bare Al(111), band of the rock of CH3 bonded to N (the 3rd highest in wavenumber of 3 such; one mode per cell) at the reacting site after the step SiMe3* → SiMe2* + Me* (earlier: SiMe3(NMe2) dissociates at its bond to NMe2), 1.1 nm² cell by GGA-PBEsol (remark: such values missed their lab check in r2SCAN+rVV10; the product may have lower forms) -> harmonic wavenumber 1054 cm-1
Sn_Ti in the outermost atomic layer of Ti(0001) by BEEF-vdW on rescaled rev-vdW-DF2 geometries (remark: the same calculation in rev-vdW-DF2 missed its lab check on pure metals; magnetic, but relaxed without spin; reference state: magnetic, but relaxed without spin) -> segregation energy (from the like site 4.5 Å deep, negative if this site is favored) -1.29 eV
hexagonal MoTe2, Sr replacing Mo by r2SCAN+rVV10 with HSE06 band edges (remark: not converged with the cell's size) -> transition level above valence band (0/-1) 0.40 eV, transition level below conduction band (0/-1) 0.79 eV
wurtzite ZnO (P63mc), S on O's site next to S on O's site, charge +1, spin 1/2, about Cs symmetry, nucleus: Zn with 3 O at 1.94 to 1.95 Å and 1 S at 2.28 Å, 2.28 Å from the atom with the most spin, mean of 2 alike by PBEsol on HSE06 geometries (remark: this charge is never the stable one; the isotropic part lacks core polarization) -> isotropic ⁶⁷Zn hyperfine coupling a -4.99 MHz, axial ⁶⁷Zn hyperfine coupling b (A∥ = a + 2b) -0.88 MHz
Ni(CH2CHCH2)2 adsorbate on the NiSi(111) slab with mixed Ni–Si termination and a pre-existing adlayer of 2.6 N(CH3)2 units per nm², slab area 1.16 × 10⁻¹⁴ cm² per cell by optB88-vdW//rev-vdW-DF2 (remark: the same calculation in rev-vdW-DF2 missed its lab check on clean surfaces; the layer rearranges into a higher form than its reference, and a lower one may exist) -> adsorption energy (negative if bound) -1.68 eV
clean rhodium (111) surface, ordered monolayer of the carboxylic acid C12H22O2 (R-COOH → RCOO* + ½ H2, R = undec-10-enyl), areal density 4.6 nm⁻², 2-molecule supercell by rev-vdW-DF2 (remark: this kind of calculation missed its lab check; such changes were mostly too negative) -> change in work function on coating -1.31 eV
the aqueous cleavage of the Si-H bond of SiH(SiH3)F-H (a cluster model of silicon) by HF, 3 further explicit waters, etchant at 1 mol/L, associative path by B3LYP-D4/C-PCM (remark: this method missed its lab check) -> Gibbs energy rise at 25 °C (between the two points that set ωB97M-V's barrier) 70.2 kJ/mol
cristobalite-like GeSe2 (I-42d), Sr replacing Ge by DD-RSH-CAM -> distance from the Sr atom to its nearest neighbour, Se (charge -2) 2.90 Å, displacement of the Sr atom from the lattice site (charge -2) 0.06 Å
surface-hydroxylated anatase TiO2(001) (4.7 OH_t/nm²), O atom (bonded to C, and to Ti of the surface) of intact adsorbed butanal, coverage 0.78 × 10¹⁴ cm⁻² by r2SCAN+rVV10 (remark: the real surface's full reconstruction is left out; at best metastable, as a reacted form is lower; a bond of the surface opens) -> bond length O-C 1.38 Å, bond length O-Ti (to the surface) 1.86 Å, height above the adsorbate-free surface's top heavy atom -0.6 Å
amorphous Ga-Zn oxide (Ga:Zn = 5:1), Ga atom (bonded to 4 O and 1 H; to 4 O without the defect; 1.79 Å from the defect) at an O vacancy holding one H (charge -1; as H on metal; the missing O was bonded to 3 Ga; nearest metals Ga at 1.8 Å, Ga at 1.8 Å, Ga at 2.5 Å, Ga at 3.4 Å and Ga at 3.7 Å) by r²SCAN (remark: such values missed their lab check; a learned potential made the glass; metals trap two of the electrons) -> quadrupole coupling C_Q of ⁷¹Ga 18.1 MHz, field-gradient asymmetry η 0.05
amorphous In-Zn oxide (In:Zn = 2:1), H atom (neighbours In at 1.95 Å (which has 5 O), In at 2.05 Å (5 O); nearest O at 2.38 and 2.48 Å) at an O vacancy holding one H (charge -1; as H on metal; the missing O was bonded to 4 In; nearest metals In at 2.0 Å, In at 2.2 Å, In at 2.3 Å, In at 2.6 Å and Zn at 3.5 Å) by r²SCAN (remark: such values missed their lab check, which had only other elements; a learned potential made the glass; it may ionize in a larger cell; metals trap two of the electrons, and in HSE06 such forms are almost never as stable as charge +1) -> quadrupole coupling C_Q of ²H 0.040 MHz, field-gradient asymmetry η 0.23
F-transfer step from adsorbed PF3 to the Pt(111) surface, PF3* → PF2* + F* by harmonic transition-state theory on r2SCAN+rVV10//rev-vdW-DF2 (remark: the same calculation in rev-vdW-DF2 missed its lab check on barriers) -> log10 of the forward rate constant in s⁻¹ (200 °C) -1.9, log10 of the forward rate constant in s⁻¹ (300 °C) 0.7, log10 of the forward rate constant in s⁻¹ (400 °C) 2.5, log10 of the backward rate constant in s⁻¹ (300 °C, per site at unit coverages) 8.6, log10 of the reaction probability per collision from the gas (300 °C) 0.0
SiH2CH3 adsorbed on Si-terminated Mo3Si(110) precovered with 17.7 Mo per nm², 1.35 nm² cell by rev-vdW-DF2 (remark: an adsorbed state may be short-lived) -> net Bader charge on the adsorbate -0.38 e, work function change on adsorption 0.11 eV, highest harmonic wavenumber of the adsorbate 3010 cm-1
monoclinic HfO2 (P21/c), Al on Hf's site next to In on Hf's site, charge -1, spin 1/2, about C1 symmetry, nucleus: Hf with 7 O at 2.07 to 2.21 Å, 3.13 Å from the atom with the most spin by r2SCAN on HSE06 geometries (remark: this charge is never the stable one) -> net spin on the atom (in its Voronoi cell) -0.004 electrons
near-interfacial H_i defect in an a-HfO2/a-In2O3 stack, host a-In2O3, depth from interface 1: 3.2 Å, bonded neighbors: 1 O at q = +1, 1 In at q = -1 by TASK (remark: one site in one model; one charge is only metastable; includes a wider rearrangement of the stack; the same calculation in HSE06 missed its lab check) -> transition level above valence band of amorphous In2O3 (+1/0) 6.03 eV
NbSi2 (P6_222), Os replacing Nb by r²SCAN -> Bader charge of Os -1.01 e, magnetic moment of Os 0 μB, relaxation volume -6.5 Å³, shortest Os-Si distance 2.58 Å, shortest Os-Nb distance 3.26 Å